{"compound": "Pd2MnNiO4 (palladium manganese nickel oxide)", "space_group": "C2/m, monoclinic", "method": "PBE", "density of states within about 0.2 eV of the Fermi level [states/eV per atom]": 0.471, "spin polarisation near the Fermi level [%]": -10.76}